Compound  Space group  Method  Result  measured
Ce2Ni3AuSn4  P-4m2  r2SCAN meta-GGA  Fermi-level DOS including spin-orbit effects 0.56 per eV per atom  -
1T-TaS2  P-3m1  r2SCAN+rVV10  Fermi-level DOS including spin-orbit effects 0.51 per eV per atom; cohesive energy Ec including the spin-orbit interaction 5.85 eV/atom  TaS2 (phase not stated): cohesive energy 5.87 eV per atom
Sr₂FePtO₆  P2₁/c  r2SCAN+U  Fermi-level DOS including spin-orbit effects 0.40 per eV per atom  -
Td-TaIrTe₄  -  r2SCAN+rVV10  Fermi-level DOS including spin-orbit effects 0.13 per eV per atom  -
Hf6C5O  C2/m  r2SCAN meta-GGA  Fermi-level DOS including spin-orbit effects 0.19 per eV per atom; cohesive energy Ec including the spin-orbit interaction 7.84 eV/atom  -
Ca₆Pd₂Bi  Immm  r2SCAN meta-GGA  Fermi-level DOS including spin-orbit effects 0.58 per eV per atom  -
Hf₂ZrN₂  R-3m  r2SCAN meta-GGA  Fermi-level DOS including spin-orbit effects 0.27 per eV per atom; cohesive energy Ec including the spin-orbit interaction 7.06 eV/atom  -
UFeSi  Pnma  r2SCAN meta-GGA  Fermi-level DOS including spin-orbit effects 0.92 per eV per atom  -